Calculated properties

Formula	Symmetry	Case	Theory	Remark	Surface energy γ [J m⁻²]
monoclinic CdMg₅S₆(010) surface	C2/m, monoclinic	16.6 Å slab	HSE06	-	0.9
trigonal As₂BaLaNi₂(112̄0) surface	P3̄m1, trigonal	8.2 Å slab	HSE06	doubtful: it includes the strain energy of another functional's geometry	1.0